{"compound": "hexagonal lanthanum oxide", "space_group": "P3̄m1, trigonal", "system": "Ni_La defect, spin state with total moment 5 μB for defect charge +2 and 4 μB for defect charge +1", "method": "DD-r²SCAN", "remark": "the same atoms are lower as another defect; the spin is unsure; the host also self-traps holes; such values missed their lab check", "photon energy of vertical emission on hole capture at charge +1, if radiative [eV]": 0.08, "optical ionization energy (vertical) for hole detrapping from charge +2 [eV]": 2.47}
{"compound": "reaction 1/2 [Cu(iPr-amd)]2(g) → Cu(s) + CH3CH(CH3)NC(CH3)NC(CH3)CH3(g) + 1/2 H2(g)", "system": "iPr-amd: N,N'-diisopropylacetamidinate", "method": "rev-vdW-DF2", "remark": "this method missed its lab check, putting depositions too far uphill", "E_elec(products) − E_elec(reactants) [eV]": 0.51, "Δ_rG at 200 °C, p_i = 1 bar for every gas [eV]": -0.52, "Δ_rG at 300 °C, p_i = 1 bar for every gas [eV]": -0.70, "Δ_rG at 400 °C, p_i = 1 bar for every gas [eV]": -0.89}
{"compound": "α-cristobalite SiO2(101) with 4.9 single silanols per nm²", "system": "etch step (*CH2)2(*O)SiF + H2O(g) → (*CH2)2SiF(OH) + *OH (H2O breaking the Si-O back bond; CH2 in place of two of the site's O neighbours), 1.63 nm² cell", "method": "r²SCAN+rVV10", "remark": "this method missed its lab check on barriers", "reaction barrier measured from the adsorbed initial state [eV]": 1.86, "barrier height relative to the separated reactants [eV]": 1.15, "backward activation energy E_a,b [eV]": 0.88}
{"compound": "HfS₂ (P-3m1) with 2.08% N substitution for S (6.2×10²⁰ cm⁻³)", "system": "bulk layered structure, periodically repeated neutral impurities, r2SCAN+rVV10 lattice of the pure host, spin-orbit coupling not included", "method": "r²SCAN on r²SCAN+rVV10 geometries", "remark": "not checked against measurements", "ratio of doped to pristine band group velocity at the Fermi level, with supercell folding corrected for": 0.94, "spectral weight of the band crossing E_F after unfolding [%]": 93, "contribution of nitrogen orbitals to the band on the Fermi surface (FS) [%]": 0.5, "Fermi-surface band character from the original atom on the dopant site, before substitution [%]": 2.0}
{"compound": "Mg substituting for Co at the coincidence interface of Si-terminated CoSi2(111) with Ru(0001)", "system": "substituting on the most compressed Co site, one solute atom per 0.86 nm², matched at 7:13 surface cells, rotated by 5.2°, Ru strained by 2% and 2%", "method": "r²SCAN", "remark": "not checked against measurements; an idealized interface, with no sites tried inside the Ru; the solute relaxes over 1 Å off that site", "segregation energy from its most stable form, off the lattice sites beside an empty Co site, in bulk CoSi2 (negative if bound) [eV]": -1.40}
{"compound": "Si(100)-(2×1), with one Cl on each dimer atom", "system": "surface Si atom (bonded to 3 Si, and to I of the adsorbate; 1.9 Å below the adsorbate-free surface's top heavy atom) beside reacted TiI4 (split into ClI3Ti (with Cl from the slab, with no bond to the surface) and I (on Si)), coverage 0.85 per nm²", "method": "r²SCAN ΔSCF on r²SCAN+rVV10 geometries", "remark": "its lab check passed, but had no case like this; other products may be lower", "Si 2p3/2 core-level binding energy (CLBE, from the surface's pre-adsorption vacuum level, aligned to one measured peak) [eV]": 105.54, "Si 2p3/2 binding energy shift relative to the substrate peak [eV]": 0.62, "initial-state term of ΔE_B(Si 2p3/2) relative to the substrate line [eV]": 0.51, "Si 2p3/2 XPS shift due to final-state effects, measured from the substrate's own peak [eV]": 0.11}
{"compound": "cubic diamond (carbon)", "system": "nearest-neighbor Cᵢ–As_C pair, charge 0, spin 1/2, about Cs symmetry, nucleus: C with 4 C at 1.45 to 1.58 Å, 2.22 Å from the atom with the most spin, mean of 2 alike", "method": "PBEsol on HSE06 geometries", "remark": "its atoms moved far from the named sites", "A_iso(¹³C) [MHz]": 66.1, "dipolar part of the ¹³C hyperfine interaction, (A∥ − A_iso)/2 [MHz]": 5.31, "integrated spin magnetization in the atom's Voronoi volume [electrons]": 0.041}
{"compound": "amorphous In-Ga oxide (In:Ga = 2:1)", "system": "O atom (neighbours Ga at 1.86 Å (which has 4 O), In at 2.25 Å (5 O), In at 2.35 Å (6 O), In at 2.41 Å (6 O); 2.4 Å from the defect) at an O vacancy (charge 0; the missing O was bonded to 1 In and 2 Ga; nearest metals Ga at 1.7 Å, Ga at 2.0 Å, In at 2.4 Å, In at 2.9 Å and Ga at 3.7 Å)", "method": "LAK with a full core hole on r²SCAN geometries", "remark": "such values missed their lab check; a learned potential made the glass; it may ionize in a larger cell", "shift in the O K-edge absorption threshold with respect to the same atom without the defect [eV]": -0.48, "centre-of-gravity shift of the O K-edge absorption spectrum with respect to the same atom in the defect-free cell [eV]": -0.21}